Calculated properties

When CH3 adsorbed on Si-terminated CoSi2(111) precovered with 16.1 Si per nm² (1.12 nm² cell) is calculated with rev-vdW-DF2 (remark: this method missed its lab check on clean surfaces), the adsorption energy, with more negative values meaning stronger binding is -2.76 eV and the change in E_ads with respect to the pristine surface (positive = less strongly bound) is -0.41 eV.
We ran r²SCAN+rVV10 on polar orthorhombic (Pca21) ZrO2 with Y on 6.25% of the cation sites, Sc on 6.25% of the cation sites and compensating vacancies on 3.12% of the O sites (stress-free, one quasi-random Zr28Y2Sc2O62 cell) (remark: a more distorted form of the stress-free polar phase is lower) and found that its mean qB(Y) is 2.24 e, its mean qB(Zr) is 2.68 e, its mean qB(Sc) is 2.12 e and its mean qB(O) is -1.35 e.
We ran rev-vdW-DF2 on Ir(EtCp)(chd) adsorbed on Ir(111) precovered with 7.4 O per nm² (1.61 nm² cell, chd: 1,3-cyclohexadiene) (remark: this method missed its lab check on clean surfaces; includes a transfer of charge that depends on the cell, and is probably overstated; an adsorbed state may be short-lived) and found that its adsorption energy, with more negative values meaning stronger binding is -1.19 eV.
We ran r²SCAN on HSE06 geometries on a vacancy of N in wurtzite AlN (space group P63mc) (charge -2, spin 1/2, about Cs symmetry, nucleus: Al with 3 N at 1.95 to 1.96 Å, 2.69 Å from the atom with the most spin, mean of 2 alike) (remark: the isotropic part lacks core polarization) and found that its ²⁷Al Fermi contact coupling A_iso is 278 MHz and its ²⁷Al anisotropic hyperfine constant b (A∥ = a + 2b) is 21.6 MHz.
When an O atom (bonded to 3 Ga; 3.14 Å from the defect) at an O vacancy holding one H (charge -1; as H on metal; the missing O was bonded to 3 Ga; nearest metals Ga at 2.1 Å, Ga at 2.2 Å, Ga at 2.3 Å, Ga at 3.1 Å and Ga at 3.7 Å) in a-In-Ga-O (cation ratio In:Ga = 1:5) is calculated with r2SCAN (remark: not checked against measurements; a learned potential made the glass; metals trap two of the electrons, and in HSE06 such forms are almost never as stable as charge +1; includes a lasting rearrangement of the glass; without the cell's charged background, about 0.2 eV higher per unit of positive charge; with the core hole its sign may differ), the O 1s binding energy shift in the initial-state approximation, relative to the O mean in the pristine film is -0.14 eV and the initial-state O 1s core-level shift (CLS) from the same atom's binding energy in the pristine structure is -0.13 eV.
We ran r2SCAN on an added Cu atom in a-Ru₅₀Zr₅₀ (geometry-optimized from the largest cavities, site average) (remark: not checked against measurements; a learned potential made the glass) and found that its solution energy with respect to elemental bulk Cu is 0.16 eV and its solution energy at the saddle point of the lowest-barrier hop, relative to bulk Cu is 0.81 eV.
We ran r²SCAN+rVV10 on Zr-substituted anatase TiO₂ (1 Zr on Ti sites per 8 formula units) ((001) film at +2% biaxial strain, space group P2, the ideal anatase cell's axes a ≤ b) (remark: not checked against measurements; the cell is polar, so this may be a frozen ferroelectric's response; includes local shifts around the defects) and found that its ionic polarisation (point-charge model, formal valences) is 2.2 μC/cm2.
When gaseous WCl4 is calculated with r²SCAN-D4//PBE0-D3(BJ), the EBS(MS = 0) − E(S = 1) is 35.5 kJ/mol.
We ran HSE06 + Boltzmann transport with a constant mean free path on TaZn₂ (space group P6₃/mmc, No. 194) (r2SCAN-relaxed structure) (remark: the same calculation in r2SCAN missed its lab check; the mean Hall coefficient's sign depends on the scattering that is assumed) and found that its weak-field ordinary Hall coefficient at 295 K with the magnetic field along the a axis is 7.12 ×10⁻¹⁰ m³/C, its low-field ordinary Hall coefficient RH at 295 K for B ∥ c is -5.32 ×10⁻¹⁰ m³/C and its ordinary RH at 295 K (low-field limit, directional average, negative if electron-like) is 2.97 ×10⁻¹⁰ m³/C.
When a Si atom (in C3H9Si; bonded to 3 C, and to O of the surface) of reacted SiMe3Cl (split into C3H9Si (on O) and Cl (on Hf)) on HfO₂(001) (monoclinic, clean surface) (θ = 0.95 nm⁻²) is calculated with r²SCAN on r²SCAN+rVV10 geometries (remark: the surface is metastable, as it has a lower form; other products may be lower), the net Bader charge of the silicon atom in the ground state is 2.89 e, the net Bader charge of the core-ionized silicon atom, core-hole charge included is 2.14 e and the Bader electrons gained by the adsorbate upon core-hole creation (overestimates the charge transfer) is 0.25.
We ran rev-vdW-DF2 on gaseous Cu4(C3H9O3P)4(O2CCF3)4 in the saturated vapor over solid Cu4(C3H9O3P)4(O2CCF3)4 (C3H9O3P has SMILES COP(OC)OC) (ordered representation of a disordered molecular crystal, in space group P1̄, primitive cell containing 2 formula units) (remark: this method missed its lab check on differences between like compounds; melting and decomposition are ignored; this method overstates metal-organics' vapor pressures, on average over tenfold; a very soft mode may overstate the entropy and pressure; this functional's sublimation energies depend on the pseudopotentials) and found that its mol. frac. at temp. where VP is 1 Torr is 0.00010.
We ran CCSD(T)//ωB97X-D3(BJ) on the gas-phase ion-pair formation e⁻ + GaMe(nPr) → Ga(nPr)⁺ + CH3⁻ + e⁻ (remark: not checked against measurements) and found that its minimum energy thermochemically required for the reaction at 0 K is 8.76 eV.
We ran HSE06 ΔSCF on r²SCAN+rVV10 geometries on a C atom (in C6H17HfN2; bonded to 3 H and N; 3.2 Å above the adsorbate-free surface's top heavy atom) of the adsorbed product of the step O-Hf(NEtMe)3* + H2 → O-HfH(NEtMe)2* + HNEtMe (earlier: Hf(NEtMe)4 binds at O-H and loses NEtMe as HNEtMe) on α-cristobalite SiO2(101) with 4.9 single silanols per nm² (coverage 0.61 per nm²) (remark: not checked against measurements; the product may have lower forms) and found that its C 1s BE shift with respect to C attached to 3 H and one N in gas-phase tetrakis(ethylmethylamino)hafnium is 0.44 eV.
We ran PBE0-D3(BJ)/SMD//B3LYP-D4 on acid hydrolysis of the Si–O bond in the SiO₂ cluster model Si(OSiH₃)(OH)₂-OSiH₃ by aqueous H₃O⁺ (3 additional explicit water molecules, 1 M etchant, associative pathway, not the lowest path found) (remark: this method missed its lab check; probably too high, as the hydronium must stay beside the bond) and found that its activation free energy at 25 °C (largest rise from the reactants or any earlier minimum) is 88.7 kJ/mol.
When the surface reaction Mo(CO)₆* + O* ⟶ Mo(CO)₅* + CO₂* on the Mo(111) slab is calculated with harmonic transition-state theory on optB88-vdW//rev-vdW-DF2 (remark: the same calculation in rev-vdW-DF2 missed its lab check on barriers; a lower minimum lies just before the saddle), the lg(kf/s⁻¹) at 200 °C, site-normalised, unit coverages is -0.5, the lg(kf/s⁻¹) at 300 °C, site-normalised, unit coverages is 2.0 and the lg(kf/s⁻¹) at 400 °C, site-normalised, unit coverages is 3.8.
We ran scalar-relativistic r²SCAN on a single gas-phase pair of neutral Ne and Tl atoms (energetically most favorable electronic state identified) and found that its energy spacing of the two most stable electronic configurations identified at an interatomic distance of 0.3 Å is 0.26 eV, its energy spacing of the two most stable electronic configurations identified at an interatomic distance of 0.35 Å is 0.49 eV, its energy spacing of the two most stable electronic configurations identified at an interatomic distance of 0.6 Å is 0.95 eV, its energy spacing of the two most stable electronic configurations identified at an interatomic distance of 0.7 Å is 0.57 eV, its energy spacing of the two most stable electronic configurations identified at an interatomic distance of 0.8 Å is 0.37 eV and its energy spacing of the two most stable electronic configurations identified at an interatomic distance of 0.9 Å is 0.16 eV.
We ran HSE06 on a manganese atom occupying a silicon lattice site in α-trisilicon tetranitride (space group P31c, No. 159) (at the 6c position, 4 × N at ⟨d⟩ = 1.74 Å) and found that its Mn–N nearest-neighbour bond length for charge -2 is 1.95 Å and its displacement of Mn from the lattice site in charge state -2 is 0.11 Å.
We ran RPBE on rescaled r²SCAN geometries on a free-standing (010) nanofilm (thickness 0.91 nm) of titanium monosilicide (TiSi) (space group Pnma, No. 62) (5-layer slab) (remark: not checked against measurements) and found that its energy per atom relative to the bulk crystal at 0 K is 0.357 eV/atom and its (E − E_bulk)/A at 0 K (A the nominal surface area) is 1.73 J/m^2.
When an F atom (bonded to Ga of the surface; F-surface Ga 1.75 Å) of reacted NF3 (split into NO (with O from the slab, on O), F (on In and Zn) and 2 × F (on Ga)) on bare amorphous InGaZnO4 (coverage 0.86 per nm²) is calculated with HSE06 ΔSCF on r²SCAN+rVV10 geometries (remark: not checked against measurements; one small patch, and a learned potential made the glass; other products may be lower), the F 1s CLS vs. N-bonded F in gas-phase NF₃ is -4.87 eV.
We ran r²SCAN+rVV10 with PBEsol's Born charges and ε∞ on rutile-structured TiO₂ with 2 scandium substituted for titanium and 1 missing oxygen atom per 8 formula units (lowest-energy configuration found, (001) film under +2% biaxial strain, space group Imm2, ideal rutile axes with a ≤ b, single domain, 0 K, constant strain) (remark: this method missed its lab check; undoped rutile TiO2 comes out much too soft) and found that its Tr(ε_static)/3 is 46.8, its through-thickness static relative permittivity is 38.1, its static dielectric tensor component εaa is 51.2, its static κ along the b axis is 51.2 and its εc(0) is 38.1.
When the reaction Ru(dmbd)(CO)3 → Ru(dmbd)(CO)2* + CO* (Ru(dmbd)(CO)3 = tricarbonyl(2,3-dimethylbutadiene)ruthenium) at a full inhibitor layer of ethanol (bound by EtOH → C2H5O* + ½ H2; 5.7 per nm²) on bare Ru(0001) (1.57 nm² cell, gas at 10 Pa) is calculated with transition-state theory on optB88-vdW//r²SCAN+rVV10 (remark: not checked against measurements; from a constrained structure, not a true saddle; the inhibitors move aside, over an unknown barrier; the top may be a constrained point on the way into the layer; with estimated vibrations), the Arrhenius activation energy for reaction from the adsorbed state (250 °C) is 1.26 eV, the log10 of the rate constant from the adsorbed state in s⁻¹ at 250 °C is 0.0, the log10 of the back-reaction rate constant in s⁻¹ at 250 °C is 0.0 and the log10 of the reaction probability at 250 °C is -14.1.
When hydrogen interstitial defect in amorphous In-Ga-Zn oxide of metal composition In:Ga:Zn = 1:4:1 (Δμ = 0 relative to ½H₂, EF = CBM, sample 4 with 174 atoms) is calculated with HSE06 (remark: a learned potential made the glass; not checked against measurements), the site-minimum formation energy, charge +1 is -0.94 eV, the formation energy at the energetically preferred site for net charge -1, taking only the hydride form for the -1 state is 0.71 eV and the formation energy of a hydroxyl with two nearby trapped electrons at the most stable site in charge state -1 is -0.27 eV.
We ran HSE06 on r²SCAN geometries on an O atom (bonded to 3 In and 1 Zn; 2.96 Å from the defect) at an O vacancy (charge +2; the missing O was bonded to 2 In and 1 Zn; nearest metals In at 2.6 Å, In at 2.6 Å, Zn at 2.9 Å, Ga at 3.1 Å and In at 3.5 Å) in amorphous In-Ga-Zn oxide (In:Ga:Zn = 3:1:1) (remark: such values missed their lab check; a learned potential made the glass; includes a lasting rearrangement of the glass) and found that its ¹⁷O QCC (C_Q) is -3.21 MHz.
When the (112) slab of tetragonal WSi₂ with one Al atom substituted at the W site 3.1 Å below its Si-terminated surface is calculated with rev-vdW-DF2, the Δz of Al from the topmost clean-surface atoms (positive outward) is -3.17 Å, the off-center displacement of Al is 0.04 Å, the closest aluminum–silicon contact distance is 2.60 Å, the closest aluminum–tungsten contact distance is 3.14 Å, the net Bader charge of Al is 1.63 e and the largest atomic displacement in the host lattice is 0.22 Å.
We ran HSE06 on titanium in an interstitial position in sinoite (disilicon dinitride oxide) (remark: a lower state may be missing; this method missed its lab check on levels) and found that its PL FWHM (300 K, hole capture, initial charge +1) is 0.63 eV.
We ran r2SCAN on tungsten in an interstitial position in wurtzite gallium mononitride (net magnetization 0 μB (q = +6), 1 μB (q = +5), metastable geometry for q = +5) (remark: the same atoms are lower as another defect; an unsure charge correction; one charge would lose its carrier to a band; this method missed its lab check) and found that its (6+/5+) level relative to the valence band maximum is -0.13 eV and its (6+/5+) level's depth below the conduction band minimum is 2.49 eV.
When gaseous ScH3⁻ (doublet, anion of: scandium trihydride) is calculated with ωB97X-D3(BJ), the r(Sc-H) (center to ligand) is 1.965 Å and the bond angle ∠(H–Sc–H) is 120 deg.
We ran r²SCAN+rVV10 on the reaction HfCl3* → HfCl2* + Cl* (further dissociation; following HfCl4 → HfCl3* + Cl*; the grafted Hf is bonded to three O of the surface) on clean alpha-Al₂O₃ (0001) (surface supercell of 1.37 nm²) and found that its zero-point-energy correction to the energy barrier from the initial state of the path is -0.04 eV.
When the gas-phase dissociative ionization e⁻ + Ga(vinyl)3 → Ga(vinyl)2 + C2H3⁺ + 2 e⁻ is calculated with B2GP-PLYP-D3(BJ)//ωB97X-D3(BJ) (remark: not checked against measurements), the minimum energy thermochemically required for the reaction at 0 K is 12.24 eV.
We ran ωB97M-V//ωB97X-D3(BJ) on the gas-phase dissociative ionization e⁻ + Rh(EtCp)(C2H4) → Rh(C2H4)⁺ + EtCp + 2 e⁻ (remark: not checked against measurements) and found that its minimum energy thermochemically required for the reaction at 0 K is 10.18 eV.
We ran RPBE on ordinary Al–O bond in the vicinity of the interface of amorphous Al₂O₃ on amorphous InGaZnO₄ (0.8 Å into the amorphous Al2O3 from interface 2, total charge 0, reaction: Al-O + H2 → Al-H + H-O) (remark: one path at one site in one model; not checked against measurements) and found that its EFS − EIS is 0.48 eV.
When a single Ru adatom on free-standing pristine monolayer h-BN under 6% biaxial tensile strain (TS for passing through the sheet) is calculated with r²SCAN+rVV10, the absolute out-of-plane displacement from the sheet mid-plane is 0.11 Å, the net Bader charge of Ru is 0.30 e, the m_Hirshfeld(Ru) is 1.50 μ_B, the total magnetic moment is 2 μ_B, the shortest Ru–B interatomic distance is 1.91 Å and the shortest Ru–N interatomic distance is 1.95 Å.